First-principles data

According to r²SCAN+rVV10, CaOF (C2/m) (+3.6% biaxial strain in the (001) plane, other dimensions held) (remark: doubtful) has a harmonic mean of the directional hole effective masses of 6.970 m_0.
At the HSE06+D3(BJ) level, C4Te6 (P21/c) (remark: doubtful) shows a harmonic mean of the directional hole effective masses of 1.137 m_0.
According to HISS, Tl2MnSiS4 (I-42m) has a harmonic mean of the directional hole effective masses of 0.697 m_0 and a largest on-site spin moment of 4.545 μB.
At the r²SCAN+D3(BJ) level, C16H4F6P2Se2 (P-1, no. 2) shows a harmonic mean of the directional hole effective masses of 2.345 m_0.
According to DFT (r2SCAN), BaSrBi4O12 (C2/m) (+1.6% biaxial strain in the (001) plane) (remark: doubtful) has a harmonic mean of the directional hole effective masses of 4.291 m_0.
According to DFT (PBEsol), GaVO4 (C2/m) has a harmonic mean of the directional hole effective masses of 2.272 m_0.
According to DFT (PBEsol), SrSc2HfO6 (P4/mmm, no. 123) (remark: doubtful) has a harmonic mean of the directional hole effective masses of 0.979 m_0.
At the rVV10 level, β-acetonitrile (C2H3N) (Cmc21) (at 6 GPa) (remark: doubtful) shows a harmonic mean of the directional hole effective masses of 1.211 m_0.
According to r²SCAN+rVV10, Nb2Se5 (Pmmn) has a harmonic mean of the directional hole effective masses of 0.851 m_0.
According to DFT (PBEsol), BaYNaTe3 (Cmcm, no. 63) has a harmonic mean of the directional hole effective masses of 0.359 m_0, a Voigt–Reuss–Hill shear modulus of 18.12 GPa, a Young's modulus E in the Hill approximation of 46.11 GPa, a Poisson's ratio (Hill) of 0.272 and a v_L (polycrystal) of 3.287 km/s.
According to DFT (PBEsol), CdBe4SSe4 (R3m) has a harmonic mean of the directional hole effective masses of 0.494 m_0.
According to TASK, CdClI (P21/m) has a harmonic mean of the directional hole effective masses of 0.829 m_0.
According to DFT (r2SCAN), pyrochlore Bi2Sn2O7 (Fd-3m, no. 227) (+1% biaxial strain in the (110) plane) (remark: doubtful) has a harmonic mean of the directional hole effective masses of 3.194 m_0.
According to DFT (PBEsol), CsVBr6 (F-43m) (remark: doubtful: the gap is so narrow that the bands may be inverted) has a harmonic mean of the directional hole effective masses of 1.209 m_0.
At the DFT (PBEsol) level, RbLiTeBr4Cl2 (C2, no. 5) (remark: doubtful) shows a harmonic mean of the directional hole effective masses of 4.934 m_0.
According to EV93, scheelite-type LuVO4 (I41/a) (+2.25% shear strain between [001] and [100]) has a harmonic mean of the directional hole effective masses of 2.259 m_0.
At the DFT (r2SCAN) level, Li2MnSnSe4 (I-4) (+3% biaxial strain in the (110) plane) (remark: doubtful) shows a harmonic mean of the directional hole effective masses of 0.851 m_0.
At the DFT (PBEsol) level, Zn6SSe2Te3 (Pm, no. 6) (+3% biaxial strain in the (001) plane) shows a harmonic mean of the directional hole effective masses of 0.424 m_0, an E_strain of 14.80 meV/atom and an average in-plane stress (tensile positive) of 3.212 GPa.
At the optB88-vdW level, C26H26S2 (P-1, no. 2) (at 2 GPa) shows a harmonic mean of the directional hole effective masses of 1.451 m_0.
At the DFT (PBEsol) level, Cs2PtI6 (Fm-3m) (+1.5% biaxial strain in the (111) plane, other dimensions held) (remark: doubtful) shows a harmonic mean of the directional hole effective masses of 0.812 m_0.
According to r²SCAN+D3(BJ), C14H12N2O4 (P-1, no. 2) (remark: doubtful) has a harmonic mean of the directional hole effective masses of 3.789 m_0.
At the DFT (r2SCAN) level, Cd2Zn3Se3Te2 (R3m) shows a harmonic mean of the directional hole effective masses of 0.282 m_0.
At the DFT (PBEsol) level, CaMgTi4O10 (Amm2, no. 38) (+1% uniaxial strain along [001], other dimensions held) shows a harmonic mean of the directional hole effective masses of 2.194 m_0, an E_strain of 0.501 meV/atom and an applied uniaxial stress (σ > 0 for tension) of 1.152 GPa.
According to r²SCAN+rVV10, C18H12N4 (P-1) (-1.5% biaxial strain in the (001) plane) (remark: doubtful) has a harmonic mean of the directional hole effective masses of 0.850 m_0.
At the optB88-vdW level, a sheet of WMoS3Te (+1.6% biaxial strain in its plane) shows a harmonic mean of the directional hole effective masses of 2.130 m_0.
According to SCAN, InVO4 (I41/a) has a harmonic mean of the directional hole effective masses of 1.882 m_0.
According to DFT-LDA, Au2In2S3Te (C2) (remark: doubtful) has a harmonic mean of the directional hole effective masses of 0.886 m_0.
According to WC, Mg3Cd2Zn3O8 (Cm) (at 6 GPa) has a harmonic mean of the directional hole effective masses of 0.834 m_0.
According to DFT (PBEsol), Ac2O3 (P-3m1, no. 164) (-2% biaxial strain in the (0001) plane) has a harmonic mean of the directional hole effective masses of 1.126 m_0, an E_strain of 10.28 meV/atom and an average in-plane stress (tensile positive) of -4.614 GPa.
At the TASK level, TiNBr (R-3m, no. 166) shows a harmonic mean of the directional hole effective masses of 1.249 m_0.
According to DFT (PBEsol), LiAlS2 (I-42d, no. 122) has a harmonic mean of the directional hole effective masses of 0.702 m_0, a Voigt–Reuss–Hill shear modulus of 20.64 GPa, a Young's modulus E in the Hill approximation of 54.15 GPa, an elastic constant C11 of 68.35 GPa and an elastic constant C12 of 31.59 GPa.
At the DFT (r2SCAN) level, Ca2ZrSnS6 (P21/c, no. 14) (-0.8% biaxial strain in the (001) plane) shows a harmonic mean of the directional hole effective masses of 0.647 m_0, an E_strain of 1.418 meV/atom and an average in-plane stress (tensile positive) of -1.200 GPa.